Simulation summary

## PbFCl-type zirconium oxysulfide, (100) slab, 10.7 Å thick film
GGA-PBEsol results
γ_surf: 1.01 J m⁻²

## Hf6CN5 (C2/m, No. 12), (100) slab, 6.8 Å thick film
PET-OMat-S (machine-learned potential) results
γ_surf: 1.05 J m⁻²

## L1₁-ordered PtCu, (10-10) slab, 6.3 Å thick film
r²SCAN results
remark: doubtful: it includes the strain energy of another functional's geometry
γ_surf: 2.00 J m⁻²

## GaAl4As5 (Imm2), (100) surface, 8.0 Å film
GGA-PBEsol results
γ_surf: 0.79 J m⁻²

## RuNiAl2 (P4/mmm), (110) surface, 10.5 Å film
r²SCAN results
γ_surf: 2.15 J m⁻²

## indium bismuthide (InBi) (P4/nmm, No. 129), (100) slab, 14.9 Å thick film
PET-OMat-S (machine-learned potential) results
γ_surf: 0.28 J m⁻²

## ScInN2 (C2/m), (010) surface, 8.2 Å film
PET-MAD-S 1.6 (machine-learned potential) results
γ_surf: 2.43 J m⁻²

## ordered InP0.4As0.6 (R3m, No. 160), (11-20) slab, 8.6 Å thick film
PBE+D3(BJ) results
remark: doubtful: it includes the strain energy of another functional's geometry
γ_surf: 0.71 J m⁻²

## CaHfO2Te (I4mm, No. 107), (100) slab, 5.7 Å thick film
GGA-PBE results
γ_surf: 1.12 J m⁻²

## silicon carbide (SiC) (Pmma, No. 51), (100) slab, 4.5 Å thick film
r²SCAN results
γ_surf: 1.92 J m⁻²
measured: SiC (phase not stated): mean surface energy = 2.8 J/m² (ceramic)

## hcp scandium (P6_3/mmc, No. 194), (10-10) slab, 8.6 Å thick film
r2SCAN+rVV10 results
remark: doubtful: it includes the strain energy of another functional's geometry
γ_surf: 1.41 J m⁻²

## magnesia (MgO), (001) slab, 10.6 Å thick film
rigid-ion Morse (force field) results
γ_surf: 1.11 J m⁻²
measured: surface energy = 1.2 J/m² ((001) face, extrapolated to 0 K, cleavage or contact angle)

## TlAlPAs (P3m1, No. 156), (11-20) slab, 10.3 Å thick film
r²SCAN results
γ_surf: 0.43 J m⁻²

## α-quartz germanium oxide (P3_221, No. 154), (0001) slab, 11.4 Å thick film
r²SCAN results
γ_surf: 0.71 J m⁻²

## Cd3S2Se (P3m1, No. 156), (11-20) slab, 8.5 Å thick film
rev-vdW-DF2 results
remark: doubtful: it includes the strain energy of another functional's geometry
γ_surf: 0.44 J m⁻²

## PtCu2 (C2/m, No. 12), (100) slab, 15.8 Å thick film
GGA-PBE results
γ_surf: 1.75 J m⁻²

## In2AlP2As (Cm, No. 8), (010) slab, 4.1 Å thick film
GGA-PBEsol results
γ_surf: 0.59 J m⁻²

## Ti2BC (P2_1/m, No. 11), (100) slab, 8.7 Å thick film
GGA-PBEsol results
γ_surf: 1.87 J m⁻²

## cubic calcium fluoride, (111) slab, 9.6 Å thick film
WC results
remark: doubtful: it includes the strain energy of another functional's geometry
γ_surf: 0.44 J m⁻²
measured: surface energy = 0.45 J/m² ((111) face, 298 K)

## Mo3TlTe3 (P6_3/m, No. 176), (0001) slab, 11.5 Å thick film
SevenNet-l3i5 (machine-learned potential) results
γ_surf: 0.56 J m⁻²

## ordered Sn0.5Si1.5Ge3Pb (P31m, No. 157), (10-10) slab, 6.2 Å thick film
MACE-MPA-0+D3(BJ) (machine-learned potential) results
γ_surf: 0.64 J m⁻²

## fluorite-type Al2Cu, (111) slab, 13.2 Å thick film
GGA-PBEsol results
γ_surf: 1.40 J m⁻²

## rubidium fluoride (RbF) (Fm-3m, No. 225), (001) slab, 5.5 Å thick film
LDA results
γ_surf: 0.23 J m⁻²

## AgCuIn2S4 (I-4, No. 82), (100) slab, 14.0 Å thick film
PBE+D3(BJ) results
remark: doubtful: it includes the strain energy of another functional's geometry
γ_surf: 1.04 J m⁻²

## FeNiSi4 (R-3m, No. 166), (11-20) slab, 3.8 Å thick film
GGA-PBE results
remark: doubtful
γ_surf: 1.43 J m⁻²

## B2 YAu, (110) slab, 7.6 Å thick film
revPBE results
remark: doubtful: it includes the strain energy of another functional's geometry
γ_surf: 0.96 J m⁻²

## C54 titanium digermanide, (100) slab, 5.0 Å thick film
BLYP results
remark: doubtful: it includes the strain energy of another functional's geometry
γ_surf: 0.85 J m⁻²

## ruthenium oxide (RuO2) (I4_1/amd, No. 141), (110) slab, 6.7 Å thick film
GGA-PBEsol results
γ_surf: 1.69 J m⁻²

## Sr2HfSnO6 (I4/m, No. 87), (100) slab, 5.6 Å thick film
LDA results
γ_surf: 1.30 J m⁻²

## FeB-type YPt (Pnma), (100) surface, 10.4 Å film
PET-OMat-S (machine-learned potential) results
γ_surf: 1.11 J m⁻²

## rocksalt silver(I) chloride (Fm-3m, No. 225), (001) slab, 5.4 Å thick film
LDA results
remark: doubtful: it includes the strain energy of another functional's geometry
γ_surf: 0.32 J m⁻²

## Ge3Si2C (Cm, No. 8), (010) slab, 5.4 Å thick film
GGA-PBE results
remark: doubtful: it includes the strain energy of another functional's geometry
γ_surf: 1.03 J m⁻²